Relaxed structures from a DFT study of Ti on Al's site at the perfect basal screw dislocation in AlN (P63mc)

They can include metastable forms and reference structures, such as a clean host or a free molecule. Learned potentials proposed many of the starting structures, and made any amorphous part.

The defect in the dipole's cell (Al287N288Ti, net moment 1 μB), relaxed in r2SCAN:
576
Lattice="16.2484 -14.9327 1.5532 16.1962 14.9327 -1.5536 0 0 12.4276" pbc="T T T"
N 22.724 7.174 -0.652
Al 10.131 7.764 -0.599
Al 20.932 7.767 -0.47
N 20.937 9.665 -0.453
Al 11.933 10.242 -0.456
N 20.934 4.703 -0.35
Al 11.942 5.283 -0.383
N 11.927 7.179 -0.437
N 17.326 7.179 -0.359
Al 15.532 7.767 -0.356
N 15.534 9.662 -0.363
Al 17.328 10.253 -0.356
N 15.538 4.688 -0.271
Al 17.33 5.284 -0.279
N 17.325 12.149 -0.292
Al 15.532 12.737 -0.272
N 11.926 2.19 -0.156
Al 20.935 2.804 -0.17
N 17.318 2.197 -0.097
Al 15.53 2.791 -0.118
N 15.557 -0.296 0.129
Al 17.343 0.3 0.111
Al 29.076 2.79 0.143
N 20.949 -0.295 0.203
Al 11.957 0.288 0.165
N 25.5 2.138 0.2
N 3.776 2.199 0.177
N 17.351 -2.783 0.296
Al 15.558 -2.194 0.271
Al 22.715 0.327 0.27
N 11.962 -2.799 0.36
Al 20.955 -2.195 0.393
N 10.198 -0.31 0.355
Al 10.176 -2.196 0.504
Al 7.443 2.788 0.515
N 10.165 -5.272 0.621
Al 22.759 -4.67 0.626
N 22.749 -2.767 0.599
N 7.44 4.684 0.579
Al 25.455 5.272 0.58
N 26.383 -5.269 0.928
Al 6.536 -4.678 0.934
N 9.214 7.173 0.938
Al 23.643 7.754 0.878
N 6.523 -2.777 0.961
Al 26.396 -2.198 1.039
N 23.654 4.73 0.996
Al 9.225 5.273 0.953
N 20.022 7.183 1.103
Al 12.836 7.766 1.123
N 12.838 9.658 1.106
Al 20.025 10.252 1.116
N 28.183 -2.8 1.186
Al 4.732 -2.202 1.17
N 26.417 -0.318 1.184
N 9.178 2.186 1.239
N 12.847 4.687 1.198
Al 20.021 5.288 1.201
N 14.63 7.177 1.198
Al 18.227 7.769 1.185
N 18.23 9.665 1.189
Al 14.632 10.249 1.19
Al 6.481 0.322 1.301
Ti 23.776 2.752 1.297
N 18.23 4.694 1.284
Al 14.638 5.28 1.265
N 14.631 12.144 1.266
Al 18.227 12.738 1.269
N 4.72 -0.304 1.368
N 31.78 -0.298 1.422
Al 28.179 0.285 1.371
N 20 2.198 1.415
Al 12.838 2.792 1.383
Al 18.217 2.795 1.433
Al 1.121 0.299 1.451
N 14.625 2.195 1.451
N 14.664 -12.74 1.649
Al 18.244 -12.136 1.687
N 12.871 -0.303 1.734
N 18.247 -0.296 1.689
Al 14.65 0.294 1.664
Al 20.033 0.306 1.714
N 28.172 2.187 1.683
N 18.259 -10.237 1.831
Al 14.671 -9.652 1.837
N 14.659 -2.788 1.84
Al 18.252 -2.195 1.843
Al 4.684 2.806 1.773
Al 26.408 2.806 1.789
N 12.882 -10.247 1.893
Al 20.05 -9.641 1.923
N 14.661 -7.756 1.908
Al 18.255 -7.163 1.927
N 18.257 -5.269 1.922
Al 14.66 -4.683 1.915
N 20.043 -2.789 1.94
Al 12.866 -2.199 1.885
Al 9.222 0.272 1.9
N 6.437 2.175 1.934
N 20.05 -7.747 2.015
Al 12.867 -7.166 1.976
N 12.868 -5.275 1.996
Al 20.052 -4.683 1.996
N 23.704 -0.258 1.973
N 9.237 -2.782 2.102
N 26.394 4.689 2.084
Al 6.506 5.271 2.122
N 9.245 -7.76 2.158
Al 23.669 -7.168 2.235
N 23.675 -5.265 2.203
Al 9.248 -4.683 2.192
Al 23.672 -2.174 2.162
N 7.454 -5.272 2.463
Al 25.467 -4.675 2.464
Al 7.455 -2.192 2.502
N 22.72 7.175 2.466
Al 10.131 7.765 2.507
N 25.453 -2.772 2.551
N 10.156 4.683 2.554
Al 22.707 5.283 2.576
Al 20.927 7.77 2.639
N 3.821 -2.785 2.724
N 7.501 -0.296 2.709
Al 25.442 0.277 2.732
Al 11.942 5.283 2.724
N 11.927 7.179 2.669
N 17.326 7.18 2.748
N 15.533 9.662 2.743
N 20.936 9.666 2.653
Al 11.93 10.246 2.651
Al 29.086 -2.199 2.767
Al 10.152 2.797 2.78
N 15.536 4.689 2.835
N 20.92 4.699 2.763
Al 17.327 5.284 2.828
Al 15.531 7.767 2.75
Al 17.328 10.253 2.75
N 17.324 12.149 2.815
Al 15.531 12.738 2.834
N 29.092 -0.303 2.913
N 22.567 2.124 2.946
N 2.026 -0.296 2.979
Al 3.808 0.308 2.97
Al 30.873 0.294 2.992
N 11.927 2.19 2.951
N 17.313 2.197 3.01
Al 15.526 2.791 2.988
Al 20.864 2.796 2.959
N 17.346 -12.736 3.217
Al 15.559 -12.143 3.223
N 15.554 -0.297 3.236
Al 17.34 0.298 3.217
N 20.917 -0.326 3.319
Al 11.957 0.288 3.271
N 3.776 2.199 3.284
N 25.346 2.204 3.305
Al 29.067 2.793 3.254
N 15.568 -10.245 3.375
Al 17.358 -9.648 3.392
N 17.35 -2.785 3.403
Al 15.557 -2.195 3.378
Al 22.677 0.299 3.425
N 20.958 -10.229 3.476
Al 11.98 -9.645 3.475
N 11.96 -7.751 3.537
N 17.355 -7.753 3.472
Al 15.56 -7.165 3.463
N 15.561 -5.271 3.469
Al 17.355 -4.68 3.467
N 11.962 -2.799 3.466
Al 20.942 -2.211 3.502
N 10.198 -0.31 3.461
Al 20.96 -7.165 3.587
N 20.964 -5.266 3.569
Al 11.961 -4.691 3.557
Al 10.176 -2.196 3.61
Al 7.443 2.788 3.622
Al 10.16 -7.172 3.698
N 10.164 -5.274 3.729
Al 22.757 -4.67 3.731
N 22.743 -2.767 3.704
N 7.441 4.685 3.686
Al 25.442 5.268 3.691
N 22.753 -7.761 3.762
N 26.382 -5.268 4.033
Al 6.535 -4.676 4.04
N 9.214 7.173 4.045
Al 23.642 7.765 3.989
N 6.523 -2.777 4.067
Al 26.39 -2.185 4.146
N 23.658 4.673 4.108
Al 9.225 5.273 4.059
N 20.019 7.185 4.211
Al 12.835 7.766 4.229
N 12.838 9.66 4.211
Al 20.025 10.252 4.224
N 28.177 -2.792 4.293
Al 4.732 -2.201 4.277
N 26.406 -0.291 4.288
N 9.178 2.186 4.345
Al 23.62 2.769 4.282
N 12.846 4.687 4.305
Al 20.014 5.293 4.313
N 14.63 7.178 4.305
Al 18.225 7.771 4.293
N 18.23 9.666 4.296
Al 14.632 10.25 4.297
Al 6.482 0.322 4.407
N 18.224 4.695 4.393
Al 14.637 5.281 4.372
N 14.631 12.146 4.372
Al 18.227 12.738 4.376
N 4.721 -0.304 4.475
N 31.78 -0.297 4.527
Al 28.175 0.29 4.478
N 19.962 2.193 4.542
Al 12.837 2.792 4.49
Al 1.121 0.299 4.557
N 14.624 2.195 4.559
Al 18.196 2.796 4.55
N 14.657 -12.739 4.758
Al 18.244 -12.136 4.794
N 12.87 -0.303 4.84
N 18.234 -0.301 4.801
Al 14.649 0.294 4.771
Al 20.014 0.301 4.823
N 28.138 2.191 4.782
N 18.259 -10.237 4.939
Al 14.67 -9.652 4.945
N 14.658 -2.789 4.947
Al 4.684 2.806 4.879
Al 26.363 2.8 4.919
N 12.88 -10.245 5.001
Al 20.05 -9.641 5.03
N 14.66 -7.756 5.015
Al 18.254 -7.164 5.035
N 18.255 -5.27 5.029
Al 14.66 -4.683 5.022
Al 12.866 -2.199 4.992
Al 18.247 -2.198 4.952
Al 9.222 0.272 5.007
N 6.437 2.175 5.041
N 20.05 -7.747 5.122
Al 12.866 -7.166 5.085
N 12.867 -5.275 5.103
Al 20.051 -4.685 5.107
N 20.038 -2.792 5.057
N 23.707 -0.293 5.087
N 9.238 -2.781 5.208
N 26.38 4.68 5.189
Al 6.506 5.27 5.228
N 9.237 -7.764 5.266
Al 23.669 -7.168 5.341
N 23.675 -5.264 5.309
Al 9.248 -4.681 5.298
Al 23.671 -2.188 5.276
N 7.454 -5.266 5.571
Al 25.469 -4.676 5.571
Al 7.455 -2.191 5.608
N 22.724 7.169 5.568
Al 10.131 7.764 5.614
N 25.457 -2.774 5.657
N 10.156 4.683 5.66
Al 22.722 5.271 5.673
Al 20.931 7.768 5.746
N 3.822 -2.785 5.831
N 7.501 -0.296 5.816
Al 11.942 5.283 5.831
N 11.928 7.179 5.776
N 15.534 9.662 5.85
N 20.937 9.665 5.76
Al 11.932 10.244 5.757
Al 29.087 -2.197 5.873
Al 25.436 0.276 5.856
N 22.638 2.173 5.938
Al 10.152 2.797 5.887
N 15.535 4.689 5.943
N 20.927 4.701 5.865
Al 17.326 5.286 5.938
N 17.325 7.181 5.856
Al 15.531 7.768 5.857
Al 17.328 10.253 5.858
N 17.325 12.149 5.921
Al 15.533 12.738 5.941
N 29.092 -0.3 6.016
Al 20.887 2.8 6.043
N 2.027 -0.296 6.085
Al 3.809 0.308 6.076
Al 30.874 0.294 6.096
N 11.927 2.19 6.058
N 17.305 2.197 6.126
Al 15.521 2.791 6.099
N 17.345 -12.735 6.323
Al 15.558 -12.142 6.328
N 15.55 -0.298 6.345
Al 17.334 0.298 6.328
N 20.932 -0.308 6.421
Al 11.957 0.288 6.378
N 3.776 2.199 6.39
Al 29.058 2.793 6.355
N 15.568 -10.244 6.482
Al 17.358 -9.648 6.5
N 17.347 -2.785 6.513
Al 15.555 -2.195 6.486
Al 22.695 0.319 6.508
N 25.389 2.194 6.462
N 20.958 -10.228 6.583
Al 11.97 -9.65 6.58
N 11.955 -7.755 6.643
N 17.354 -7.753 6.579
Al 15.56 -7.165 6.57
N 15.56 -5.271 6.577
Al 17.354 -4.68 6.575
N 11.962 -2.799 6.573
Al 20.948 -2.203 6.609
N 10.198 -0.31 6.568
Al 20.96 -7.166 6.694
N 20.963 -5.269 6.677
Al 11.96 -4.691 6.664
Al 10.175 -2.196 6.717
Al 7.443 2.788 6.729
Al 10.158 -7.172 6.804
N 10.163 -5.274 6.835
Al 22.756 -4.675 6.84
N 22.742 -2.775 6.816
N 7.44 4.685 6.793
Al 25.447 5.271 6.8
N 22.754 -7.762 6.869
N 26.384 -5.27 7.139
Al 6.535 -4.674 7.148
Al 23.643 7.762 7.093
N 6.523 -2.775 7.174
N 23.667 4.684 7.212
Al 9.225 5.272 7.166
N 9.215 7.172 7.152
Al 26.396 -2.192 7.254
Al 23.663 2.785 7.33
N 20.021 7.184 7.317
Al 12.836 7.765 7.336
N 12.839 9.658 7.318
Al 20.026 10.251 7.331
N 28.183 -2.795 7.399
Al 4.732 -2.201 7.384
N 26.418 -0.304 7.393
N 12.846 4.687 7.413
Al 20.021 5.291 7.418
N 14.631 7.177 7.412
Al 18.227 7.77 7.4
N 18.23 9.665 7.403
Al 14.633 10.249 7.404
Al 6.482 0.322 7.514
N 9.178 2.187 7.453
N 18.23 4.695 7.499
Al 14.637 5.281 7.481
N 14.635 12.144 7.478
Al 18.227 12.738 7.483
N 4.72 -0.303 7.582
N 31.782 -0.297 7.631
Al 28.182 0.288 7.586
N 19.99 2.198 7.637
Al 12.837 2.792 7.599
Al 1.122 0.299 7.663
N 14.623 2.195 7.67
Al 18.211 2.795 7.653
N 14.651 -12.738 7.86
Al 18.245 -12.136 7.9
N 12.87 -0.303 7.949
N 18.242 -0.297 7.906
Al 14.648 0.294 7.88
Al 20.024 0.307 7.928
N 28.157 2.189 7.893
N 18.26 -10.237 8.045
Al 14.667 -9.652 8.05
Al 4.684 2.806 7.986
Al 26.386 2.8 8.039
N 12.875 -10.246 8.105
Al 20.05 -9.641 8.137
N 14.659 -7.756 8.121
Al 18.255 -7.163 8.142
N 18.257 -5.268 8.136
Al 14.659 -4.683 8.129
N 14.658 -2.789 8.055
Al 12.865 -2.199 8.1
Al 18.25 -2.195 8.058
Al 9.222 0.272 8.114
N 6.437 2.175 8.148
N 20.05 -7.748 8.23
Al 12.864 -7.167 8.19
N 12.866 -5.276 8.209
Al 20.052 -4.681 8.213
N 20.041 -2.786 8.162
N 23.719 -0.29 8.18
N 9.237 -2.781 8.315
N 26.388 4.683 8.298
Al 6.506 5.27 8.335
N 9.241 -7.762 8.373
Al 23.669 -7.17 8.448
N 23.676 -5.267 8.417
Al 9.248 -4.681 8.405
Al 23.675 -2.188 8.379
N 7.454 -5.268 8.676
Al 25.469 -4.68 8.677
Al 7.455 -2.191 8.716
N 22.727 7.17 8.673
Al 10.131 7.763 8.721
N 25.459 -2.78 8.762
N 10.156 4.683 8.768
Al 22.731 5.269 8.775
N 3.822 -2.785 8.938
N 7.501 -0.296 8.923
Al 11.942 5.282 8.939
N 11.928 7.178 8.883
Al 20.933 7.766 8.852
N 20.938 9.664 8.867
Al 11.934 10.241 8.864
Al 29.091 -2.2 8.98
Al 25.45 0.278 8.954
N 22.665 2.18 9.005
Al 10.152 2.797 8.995
N 20.934 4.703 8.971
Al 17.33 5.284 9.044
N 17.326 7.18 8.962
Al 15.532 7.767 8.965
N 15.534 9.662 8.957
Al 17.328 10.253 8.965
N 17.326 12.149 9.029
Al 15.533 12.737 9.049
N 29.102 -0.305 9.121
Al 20.91 2.804 9.142
N 15.538 4.688 9.05
N 2.026 -0.296 9.192
Al 3.808 0.308 9.183
Al 30.88 0.294 9.202
N 11.926 2.19 9.166
N 17.318 2.198 9.231
Al 15.529 2.791 9.206
N 17.346 -12.735 9.427
Al 15.56 -12.141 9.431
Al 17.34 0.3 9.434
N 15.555 -0.296 9.451
N 20.943 -0.302 9.525
Al 11.956 0.288 9.486
N 3.776 2.199 9.497
Al 29.078 2.794 9.458
N 15.568 -10.244 9.586
Al 17.358 -9.647 9.605
N 17.35 -2.783 9.62
Al 15.557 -2.194 9.592
Al 22.708 0.326 9.599
N 25.413 2.19 9.568
N 20.958 -10.229 9.69
Al 11.975 -9.648 9.688
N 17.355 -7.752 9.686
Al 15.56 -7.165 9.676
N 15.561 -5.27 9.683
Al 17.355 -4.679 9.682
N 11.962 -2.799 9.681
Al 20.954 -2.198 9.714
N 10.198 -0.31 9.676
N 11.957 -7.753 9.75
Al 20.96 -7.165 9.801
N 20.964 -5.267 9.783
Al 11.96 -4.691 9.771
Al 10.175 -2.196 9.824
Al 7.443 2.788 9.836
Al 10.16 -7.171 9.912
N 10.164 -5.273 9.941
Al 22.758 -4.674 9.946
N 22.745 -2.775 9.92
N 7.44 4.684 9.9
Al 25.453 5.271 9.908
N 22.754 -7.762 9.977
N 26.385 -5.271 10.247
Al 23.645 7.763 10.198
Al 6.535 -4.675 10.255
N 6.523 -2.776 10.281
N 23.673 4.685 10.315
Al 9.225 5.273 10.274
N 9.214 7.173 10.259
Al 26.401 -2.199 10.356
Al 23.693 2.782 10.422
N 20.022 7.183 10.423
Al 12.836 7.764 10.444
N 12.839 9.657 10.426
Al 20.026 10.251 10.437
N 28.187 -2.8 10.506
Al 4.732 -2.201 10.491
N 26.433 -0.315 10.487
N 12.847 4.687 10.52
Al 20.024 5.289 10.523
N 14.631 7.176 10.519
Al 18.228 7.769 10.506
N 18.23 9.665 10.51
Al 14.633 10.248 10.511
Al 6.481 0.322 10.622
N 9.177 2.186 10.56
N 18.233 4.694 10.605
Al 14.639 5.28 10.587
N 14.633 12.144 10.586
Al 18.227 12.738 10.59
N 4.72 -0.304 10.689
N 31.781 -0.297 10.741
Al 28.193 0.286 10.687
N 20.012 2.202 10.742
Al 12.838 2.792 10.705
Al 1.122 0.299 10.771
N 14.625 2.195 10.774
Al 18.225 2.795 10.759
N 14.665 -12.739 10.965
Al 18.244 -12.136 11.007
N 18.25 -0.294 11.011
Al 14.65 0.295 10.986
Al 20.033 0.311 11.032
N 28.187 2.185 10.99
N 12.871 -0.303 11.055
Al 4.683 2.805 11.093
Al 26.417 2.786 11.129
N 12.882 -10.244 11.211
N 18.259 -10.237 11.151
Al 14.671 -9.651 11.157
Al 20.05 -9.641 11.244
N 14.661 -7.755 11.228
Al 18.256 -7.162 11.248
N 18.258 -5.267 11.243
Al 14.66 -4.683 11.236
N 14.659 -2.788 11.161
Al 12.866 -2.199 11.206
Al 18.253 -2.193 11.164
Al 9.222 0.272 11.221
N 20.05 -7.748 11.336
Al 12.866 -7.167 11.297
N 12.867 -5.275 11.316
Al 20.054 -4.679 11.319
N 20.045 -2.782 11.267
N 23.725 -0.291 11.28
N 6.437 2.175 11.255
N 9.238 -2.78 11.422
N 26.394 4.677 11.404
Al 6.506 5.27 11.442
N 9.243 -7.761 11.481
N 23.676 -5.265 11.524
Al 9.249 -4.681 11.512
Al 23.678 -2.186 11.481
Al 23.669 -7.169 11.556
N 7.456 -5.267 11.783
Al 25.47 -4.679 11.784
Al 7.455 -2.192 11.823
N 25.462 -2.779 11.868
N 10.156 4.683 11.875
Al 22.726 5.273 11.872
N 3.822 -2.785 12.045
N 7.501 -0.296 12.03
Al 25.473 0.274 12.038
Al 29.089 -2.201 12.088
N 22.714 2.2 12.112
Al 10.152 2.797 12.101
N 29.097 -0.305 12.233
N 2.026 -0.296 12.3
Al 3.808 0.308 12.291
Al 30.877 0.293 12.312
N 17.348 -12.736 12.536
Al 15.561 -12.142 12.54
N 15.569 -10.244 12.694
Al 17.359 -9.648 12.712
N 20.958 -10.229 12.797
Al 11.978 -9.649 12.795
N 17.355 -7.753 12.792
Al 15.561 -7.165 12.783
N 15.562 -5.27 12.79
Al 17.355 -4.679 12.788
N 11.96 -7.754 12.857
Al 20.961 -7.165 12.907
N 20.966 -5.267 12.888
Al 11.961 -4.69 12.878
Al 10.162 -7.17 13.018
N 22.754 -7.762 13.083
